{"formula": "SrLa2ZrO6", "sg": "R3", "xc": "DFT-PBEsol", "θD from the mean sound velocity [K]": 378.4}
{"formula": "Mo3Ti4", "sg": "Cm, monoclinic", "xc": "DFT-PBEsol", "θD from the mean sound velocity [K]": 365.3}
{"formula": "Mg4SiGe", "sg": "P4/mmm, tetragonal", "xc": "DFT-PBEsol", "θD from the mean sound velocity [K]": 487.5}
{"formula": "Y3AsSb2", "sg": "Fmmm, orthorhombic", "xc": "DFT-r2SCAN", "θD from the mean sound velocity [K]": 301.6}